Computed values

Formula & System & Method & Remark & out-of-plane IR intensity per cell [km/mol] \\
\hline
OH-terminated α-cristobalite SiO$_{2}$(101) with 4.9 single Si-OH groups per nm² & band of the bend of OH bonded to Si (mixed with the Si-O stretch of OH bonded to Si; motion of the slab's own bonds; the lower in wavenumber of 2 such; 3 modes per cell) at the reacting site after the step Zn-O-H* + HfCl4 → Zn-O-HfCl3* + HCl (earlier: ZnMe2 binds at O-H and loses Me as CH4, then H2O replaces the grafted group's Me with OH, releasing CH4), 1.6 nm² supercell & PBEsol & not checked against measurements; the product may have lower forms & 180 \\